DFT results

the reaction SiH2I2* → SiH2I* + I* on Ni/Si-terminated NiSi(111) precovered with 7.8 Ni per nm² (1.16 nm² cell) was studied in harmonic transition-state theory on optB88-vdW//rev-vdW-DF2 (remark: the same calculation in rev-vdW-DF2 missed its lab check on clean surfaces' barriers; a bond is so stretched that an adsorbate may be little more than its pieces; the path may rise further; only an estimate, as no saddle converged; further bonds break past the saddle), where its log10 of the reverse rate constant in s⁻¹ at 300 °C, per site at unit coverages equals 8.7.
Within harmonic transition-state theory on optB88-vdW//rev-vdW-DF2, reaction of adsorbed Ru(acac)3 with adsorbed O to Ru(acac)2* + CH<sub>3</sub>C(O)<sub>2</sub>CHC(CH<sub>3</sub>)O* on Ru(10-11) (acac: acetylacetonate) (remark: the same calculation in rev-vdW-DF2 missed its lab check on barriers; the saddle is only one stage's, and another may be higher; the barrier may be far too high, as the path may not begin at the reactant's lowest pose; DFT didn't follow the whole path) is found to have a log10 of the reverse rate constant in s⁻¹ at 300 °C, per site at unit coverages of 0.7.
Within harmonic transition-state theory on rev-vdW-DF2, SiH<sub>4</sub>* dissociation into SiH<sub>3</sub>* and H* on Si-terminated Mo<sub>3</sub>Si(110) with 7.4 preadsorbed Br atoms per nm² (surface cell area 1.35 nm²) (remark: this method missed its lab check on clean surfaces' barriers; the layer rearranges into a higher form than its reference, and a lower one may exist; an adsorbed state may be short-lived) is found to have a log10 of the reverse rate constant in s⁻¹ at 300 °C, per site at unit coverages of 10.3.
Within harmonic transition-state theory on RPBE//rev-vdW-DF2, the reaction CH* → C* + H* on Al/Cu-terminated θ-CuAl2(101) (remark: the surface itself rearranges) is found to have a log10 of the reverse rate constant in s⁻¹ at 300 °C, per site at unit coverages of 3.8.
Within harmonic transition-state theory on optB88-vdW//rev-vdW-DF2, the reaction Ir(CH2CHCHCH2)(Cp)* → Ir(cyclo[CCHCHCHCH])(CH2CHCHCH2)* + H* on Ir(111) (remark: the same calculation in rev-vdW-DF2 missed its lab check on barriers; an adsorbate's ring lies on the surface, and has nearly left its metal) is found to have a log10 of the reverse rate constant in s⁻¹ at 300 °C, per site at unit coverages of -15.8.
Within harmonic transition-state theory on rev-vdW-DF2, the reaction NH3* + F* → NH2* + HF* on Rh(100) (remark: this method missed its lab check on barriers) is found to have a log10 of the reverse rate constant in s⁻¹ at 300 °C, per site at unit coverages of 8.5.
SiCl<sub>4</sub>* → SiCl<sub>3</sub>* + Cl* on a RuSi(110) slab (CsCl type, Ru/Si-terminated) with a preadsorbed Si coverage of 14.4 nm⁻² (surface cell area 0.97 nm²) was studied in harmonic transition-state theory on r²SCAN+rVV10//rev-vdW-DF2 (remark: the same calculation in rev-vdW-DF2 missed its lab check on clean surfaces' barriers; the surface itself rearranges; DFT didn't follow the whole path), where its log10 of the reverse rate constant in s⁻¹ at 300 °C, per site at unit coverages equals -2.3.
Within harmonic transition-state theory on optB88-vdW//rev-vdW-DF2, the reaction SiClI3* → SiI3* + Cl* on Si-terminated hexagonal MoSi2(10-11) (remark: the same calculation in rev-vdW-DF2 missed its lab check on barriers; the surface itself rearranges; an adsorbate has partly split) is found to have a log10 of the reverse rate constant in s⁻¹ at 300 °C, per site at unit coverages of -5.2.
Within harmonic transition-state theory on optB88-vdW//rev-vdW-DF2, the dissociation N<sub>2</sub>O* → NO* + N* on the Mo(110) surface precovered with 1.1 toluene molecules per nm² (surface cell area 1.75 nm²) (remark: the same calculation in rev-vdW-DF2 missed its lab check on clean surfaces' barriers) is found to have a log10 of the reverse rate constant in s⁻¹ at 300 °C, per site at unit coverages of -10.4 and a base-10 logarithm of the reaction probability per incident gas molecule at 300 °C, if not blocked by the layer of 0.0.
CoCl<sub>2</sub>* ⟶ CoCl* + Cl* on a 9.0 nm⁻² Cl-precovered, Si-terminated CoSi<sub>2</sub>(111) surface (surface cell area 1.12 nm²) was studied in harmonic transition-state theory on optB88-vdW//rev-vdW-DF2 (remark: the same calculation in rev-vdW-DF2 missed its lab check on clean surfaces' barriers; the surface itself rearranges; the layer rearranges into a higher form than its reference, and a lower one may exist; the saddle has no imaginary mode on a rigid slab; may include a further rebuilding of the surface; the saddle is mainly another motion than the bond's breaking), where its log10 of the reverse rate constant in s⁻¹ at 300 °C, per site at unit coverages equals 4.7.
the reaction NH2* + O* → NH* + OH* on Si/Ti-terminated Ti5Si3(0001) was studied in harmonic transition-state theory on optB88-vdW//rev-vdW-DF2 (remark: the same calculation in rev-vdW-DF2 missed its lab check on barriers; the program warned about an electronic state; a much lower path may exist), where its log10 of the reverse rate constant in s⁻¹ at 300 °C, per site at unit coverages equals -4.2.
SiHCl<sub>3</sub>* ⟶ SiHCl<sub>2</sub>* + Cl* on a 5.1 nm⁻² F-precovered, Si-terminated PtSi(011) surface (b < a < c) (surface cell area 1.58 nm²) was studied in harmonic transition-state theory on rev-vdW-DF2 (remark: this method missed its lab check on clean surfaces' barriers; the surface itself rearranges; the layer rearranges into a higher form than its reference, and a lower one may exist), where its log10 of the reverse rate constant in s⁻¹ at 300 °C, per site at unit coverages equals -1.1.